Simulation summary

DFT (r2SCAN) predicts that Sc2S2Se (I-4m2, #119) has a calculated direct band gap of 0.986 eV. DFT (LDA) predicts that the (010) surface of Hf2V2CN3 (C2/m) (4.6 Å film) has an average DOS within approximately ±0.2 eV of the Fermi level of 0.683 states/eV per atom. DFT-PBEsol gives a (001) film of MoPt2 (about 12 Å thick, with Pd for the outermost Pt) a mean nearest-neighbour (NN) spacing of 2.695 Å, a thickness between the outermost atoms of 10.90 Å and a shortest interatomic distance between a substituted site and the remainder of the film of 2.667 Å. PBEsol+U gives a TiHfO4(100) slab (I-4m2, #119) (7.8 Å thick layer) a calculated VBM–CBM gap of 3.23 eV. In experiments on TiHfO4 (orthorhombic, Pbcn), the optical gap is 3.42 eV (film, annealed, indirect allowed transition, XPS Hf:Ti 0.38:0.62, optical absorption).